Computed values

Crystal & Case & Functional & Remark & Infrared intensity (per cell, field normal to the surface) [km/mol] \\
\hline
hydroxylated (101) face of α-cristobalite SiO$_{2}$ with 4.9 OH nm⁻² present as single silanols & band of the Si-O stretch of OH bonded to Ru and Si (one mode per cell) at the reacting site after the step O-Ru(EtCp)* + N2H4 → O-Ru(NHNH2)* + EtCpH (earlier: Ru(EtCp)(dmpd) binds at O-H and loses dmpd as Hdmpd; dmpd = 2,4-dimethylpentadienyl), cell area 1.6 nm² & DFT (PBEsol) & not checked against measurements; the product may have lower forms & 21 \\